Nb-doped WS2 (10^20.52 cm⁻³) grown at 1100 °C with an anion share of 0.9 by VASP (PBEsol with hybrid band edges) (remark: in holes, at the solubility limit) -> log₁₀(doping limit/cm⁻³) 20.57
HfO2: the (−111) surface of monoclinic HfO2 with 3 O and 2 H added, structure e80cf7 by our DFT code (PBEsol) -> energy referenced to the starting point -1.52 eV
half-Heusler LaPtBi in F-43m by PBE -> volumetric mass density 10.64 g cm⁻³, signed distance to the hull of all other phases (positive above) -75 meV per atom, cohesion energy 5.14 eV atom⁻¹, density of states at the Fermi level 0.01 per eV per atom
H3CO–Si–Si–NH2 surface dimer under −1% strain by Quantum ESPRESSO (PBE, equivalent core) -> left-atom Si 2p core level shift 0.93 eV, Si 2p XPS shift of the right-hand atom 0.68 eV
K3AlO3 in C2/m by r2SCAN -> magnetization M 0.0 μ_B/atom
LiTcO2F4 in P-42_1m by r2SCAN+rVV10 -> heat of formation -2.3 eV atom⁻¹
Rb5TeCl3 in R3m by r2SCAN -> heat of formation -1.8 eV atom⁻¹
Pd3US4 in Pm-3n by r2SCAN+rVV10 -> heat of formation -1.0 eV atom⁻¹
InAs/AlIn3As4 (cation first, ε = +0.25% in AlIn3As4) by our DFT code (r2SCAN) (remark: positive if it keeps its carrier in the second material) -> VBO -0.194 eV, CB offset -0.360 eV
ZnTe with 10% CdTe, doped with 10^19 cm⁻³ P, grown at 950 °C with anion share 0.15 and 10^0 bar of hydrogen, annealed at 400 °C by HSE (33% exact exchange) with PBEsol spin-orbit shift -> thermal ionisation energy of the acceptor 0.0452 eV
CsBaBiF6 in Cmcm by r2SCAN -> magnetization M 0.0 μ_B/atom
C in 700 nm of Ga21In15N36, doped to 1e17 cm⁻³ by HSE06 with charge correction, band edges from PBE+U corrected to HSE06 -> defect level position above E_v 0.7837 eV
cubic antiperovskite Ca3SiO, (110) face by PBE -> surface energy per unit area 0.7 J m⁻²
Sn2TeO7 in C2221 by r2SCAN -> heat of formation -1.4 eV atom⁻¹
TlBiTe2 in R-3m, (10-17) face by r2SCAN -> surface energy per unit area 0.2 J m⁻²
MgNiSn in Pnma by r2SCAN -> volumetric mass density 6.35 g cm⁻³, cohesion energy 3.43 eV atom⁻¹, density of states at the Fermi level 0.323 per eV per atom